First-principles data

When Pb2MoO5 (space group C2/m) is calculated with DFT-r2SCAN, the magnetization M is 0.00 Bohr magnetons per atom. When Ca<sub>12</sub>Bi<sub>7</sub>AlGe<sub>12</sub>O<sub>48</sub> (space group R-3) is calculated with r²SCANh, the magnetization M is 0.00 Bohr magnetons per atom. When hexagonal TaSi<sub>2</sub> is calculated with DFT-r2SCAN, the magnetization M is 0.00 Bohr magnetons per atom. When α-CsReO<sub>4</sub> (space group I4<sub>1</sub>/amd) is calculated with r²SCAN+rVV10, the magnetization M is 0.00 Bohr magnetons per atom. We ran optB86b-vdW on CuSbTe (space group C2/m) and found that its magnetization M is 0.00 Bohr magnetons per atom. When MgPd<sub>2</sub>Ag (space group I4/mmm) is calculated with DFT-PBEsol, the magnetization M is 0.00 Bohr magnetons per atom. When HoRh2Sn (space group I4/mmm) is calculated with DFT-r2SCAN (remark: 4f moments left out), the magnetization M is 0.00 Bohr magnetons per atom. When Ca<sub>3</sub>Au<sub>3</sub>In (space group Pnma) is calculated with DFT-PBEsol, the magnetization M is 0.00 Bohr magnetons per atom. When Sn<sub>7</sub>RuW<sub>8</sub>O<sub>32</sub> (space group C2) is calculated with DFT-r2SCAN, the magnetization M is 0.00 Bohr magnetons per atom. We ran r²SCAN+rVV10 on Cs<sub>3</sub>As<sub>2</sub>Cl<sub>9</sub> (space group Pnma) and found that its magnetization M is 0.00 Bohr magnetons per atom. We ran DFT-r2SCAN on Sn<sub>6</sub>SiO<sub>8</sub> (space group F-43m) and found that its magnetization M is 0.00 Bohr magnetons per atom. When Ti2VO4 (space group Fdd2) is calculated with DFT-HSE06, the magnetization M is 0.14 Bohr magnetons per atom. We ran r²SCAN+rVV10 on Ca5Ge3O11 (space group P-1) and found that its magnetization M is 0.00 Bohr magnetons per atom. We ran r²SCAN+rVV10 on BaSn<sub>2</sub>P<sub>2</sub> (space group P4<sub>2</sub>mc) and found that its magnetization M is 0.00 Bohr magnetons per atom. When Sc<sub>2</sub>CoGeSi (space group C2/m) is calculated with DFT-r2SCAN (remark: the magnetic order is undecided), the magnetization M is 0.00 Bohr magnetons per atom. When Ba<sub>8</sub>La<sub>15</sub>LuO<sub>32</sub> (space group R-3m) is calculated with DFT-HSE06, the magnetization M is 0.00 Bohr magnetons per atom. We ran r²SCAN+rVV10 on Cs<sub>3</sub>AgSe<sub>2</sub> (space group R-3c) and found that its magnetization M is 0.00 Bohr magnetons per atom. We ran DFT-r2SCAN on HfTi<sub>2</sub>C<sub>2</sub> (space group R-3m) and found that its magnetization M is 0.00 Bohr magnetons per atom. We ran DFT-r2SCAN on K<sub>2</sub>ZnSiO<sub>4</sub> (space group Pca2<sub>1</sub>) and found that its magnetization M is 0.00 Bohr magnetons per atom. We ran DFT-r2SCAN on Y3GaSi3 (space group Cmcm) and found that its magnetization M is 0.00 Bohr magnetons per atom. When Ba<sub>7</sub>SrCa<sub>8</sub>La<sub>8</sub>Bi<sub>8</sub>O<sub>48</sub> (space group F222) is calculated with r²SCANh, the magnetization M is 0.00 Bohr magnetons per atom. When La<sub>2</sub>O<sub>2</sub>Se (space group P-3m1) is calculated with r²SCAN+rVV10, the magnetization M is 0.00 Bohr magnetons per atom. When C12A7 electride (Ca<sub>6</sub>Al<sub>7</sub>O<sub>16</sub>) is calculated with DFT-r2SCAN, the magnetization M is 0.00 Bohr magnetons per atom. When Tb<sub>5</sub>SnTe<sub>4</sub> (space group I4/m) is calculated with r²SCAN+rVV10 (remark: 4f moments left out), the magnetization M is 0.00 Bohr magnetons per atom. We ran DFT-r2SCAN on FeNbO<sub>4</sub> (space group I4<sub>1</sub>md) and found that its magnetization M is 0.00 Bohr magnetons per atom. When In<sub>31</sub>NbS<sub>32</sub> (space group Cm) is calculated with DFT-r2SCAN (remark: the magnetic order is undecided), the magnetization M is 0.03 Bohr magnetons per atom. We ran r²SCANh on Zn<sub>2</sub>OSe (space group I-42d) and found that its magnetization M is 0.00 Bohr magnetons per atom. We ran r²SCANh on Cu<sub>16</sub>TaP<sub>15</sub>N<sub>32</sub> (space group I-4) and found that its magnetization M is 0.00 Bohr magnetons per atom. We ran r²SCANh on InSbTe3 (space group R3m) and found that its magnetization M is 0.00 Bohr magnetons per atom. When PdGe<sub>7</sub>Te<sub>16</sub> (space group I-4) is calculated with r²SCAN+rVV10, the magnetization M is 0.00 Bohr magnetons per atom. When Sc<sub>5</sub>C<sub>2</sub>Cl<sub>9</sub> (space group P-1) is calculated with DFT-r2SCAN, the magnetization M is 0.00 Bohr magnetons per atom. We ran r²SCAN+rVV10 on LiGdTe<sub>2</sub> (space group R-3m) and found that its magnetization M is 0.00 Bohr magnetons per atom.